PBEsol on HSE06 geometries predicts that the La-F pair (La_Hf–F_O) in monoclinic HfO2 (charge +1, spin 1/2, on the O site with 3 Hf at a mean 2.08 Å, about C1 symmetry, nucleus: Hf with 7 O at 2.02 to 2.46 Å, 2.04 Å from the atom with the most spin) has a N↑ − N↓ in the atom's Voronoi cell of -0.009 electrons.
DD-PBE0 on HSE06 geometries predicts that a Hg-on-Sn substitution (Hg_Sn) in rutile SnO2 (charge +1, spin 1/2, about C2h symmetry, nucleus: Sn with 6 O at 2.05 to 2.11 Å, 3.65 Å from the atom with the most spin, mean of 4 alike) has a N↑ − N↓ in the atom's Voronoi cell of 0.000 electrons.